compound  space group  method  result
Bi1 Pd2 Zr1  P4/mmm  DFT-r2SCAN  ⟨V$_{Bader}$⟩(Zr) 13.7 Å3; ⟨V$_{Bader}$⟩(Pd) 20.5 Å3; ⟨V$_{Bader}$⟩(Bi) 24.6 Å3
Ba2PdO2F2  I4/mmm  DFT-r2SCAN  ⟨V$_{Bader}$⟩(Ba) 22.8 Å3; ⟨V$_{Bader}$⟩(Pd) 19.8 Å3; ⟨V$_{Bader}$⟩(O) 12.6 Å3; ⟨V$_{Bader}$⟩(F) 15.3 Å3
Br1 K2 O1 Rb1  P4/mmm  r²SCAN+rVV10  ⟨V$_{Bader}$⟩(Rb) 28.3 Å3; ⟨V$_{Bader}$⟩(K) 22.9 Å3; ⟨V$_{Bader}$⟩(O) 20.8 Å3; ⟨V$_{Bader}$⟩(Br) 49.7 Å3
B1 Cd1 F6 Na1  C2  DFT-r2SCAN  ⟨V$_{Bader}$⟩(Na) 8.7 Å3; ⟨V$_{Bader}$⟩(Cd) 15.3 Å3; ⟨V$_{Bader}$⟩(B) 1.0 Å3; ⟨V$_{Bader}$⟩(F) 15.2 Å3
Ag6 Au2 In1  C2/c  DFT-r2SCAN  ⟨V$_{Bader}$⟩(Ag) 17.3 Å3; ⟨V$_{Bader}$⟩(Au) 20.6 Å3; ⟨V$_{Bader}$⟩(In) 16.8 Å3
Nb3 Se8 V1  R$\bar{3}$m  r²SCAN+rVV10  ⟨V$_{Bader}$⟩(Nb) 13.2 Å3; ⟨V$_{Bader}$⟩(V) 10.3 Å3; ⟨V$_{Bader}$⟩(Se) 27.4 Å3
Bi1 Br8 Cs1 Sn2  P$\bar{1}$  r²SCAN+rVV10  ⟨V$_{Bader}$⟩(Cs) 39.3 Å3; ⟨V$_{Bader}$⟩(Bi) 22.3 Å3; ⟨V$_{Bader}$⟩(Sn) 27.4 Å3; ⟨V$_{Bader}$⟩(Br) 38.6 Å3
Al1 In1 Mn1 Te4  I$\bar{4}$  r²SCAN+rVV10  ⟨V$_{Bader}$⟩(Mn) 17.4 Å3; ⟨V$_{Bader}$⟩(In) 24.2 Å3; ⟨V$_{Bader}$⟩(Al) 8.6 Å3; ⟨V$_{Bader}$⟩(Te) 45.5 Å3